compound; space group; system; theory; remark; result
ZnNbVO6; No. 8; -; DFT (PBEsol); doubtful; conduction-band effective mass 2.33 m0
RuIn2; No. 140; keeping the RuSn2 lattice; PET-MAD-S 1.6 (machine-learned potential); doubtful; B0 162 GPa
Sr3BiO6; R-3; -; DFT (r2SCAN); -; atomic volume 16.5 A^3/atom
LaZn3O4; No. 223; -; DFT (PBEsol); -; atomic volume 12.4 A^3/atom
BeSnGe2As4; I-42m; -; DFT (r2SCAN); -; density of states within about 0.2 eV of the Fermi energy 0.413 states/eV per atom
C6H6Ga2F2O4; No. 2; -; HSE06+BSE; -; "exciton binding energy (lowest direct state) 1.543 eV; lowest bright exciton energy 3.136 eV; index of refraction at 589 nm (excitons included) 1.836"
Nb3VCrN5; R3m; -; DFT (r2SCAN); -; calculated E_gap 0.00 eV
VPt3S3Se5; No. 156; -; rVV10+SOC; -; "density of states within about 0.4 eV of the Fermi energy 0.375 states/eV per atom; maximum local spin moment 1.363 μB; largest absolute orbital contribution to an atom's magnetic moment 0.039 μB"
Ta3Pt2; No. 139; -; TM; -; density of states within about 0.2 eV of the Fermi energy 0.715 states/eV per atom
Sb2S2Se; No. 166; -; HLE17; -; conduction-band effective mass 0.24 m0
ordered In0.5Ga0.5Sb; No. 123; -; DFT (LDA); -; B0 64 GPa
Fe3Pd4Si; No. 139; -; DFT (r2SCAN); "not the ground state; doubtful: the run may have ended in a false, metastable or unconverged electronic or spin state"; density of states within about 0.4 eV of the Fermi energy 0.759 states/eV per atom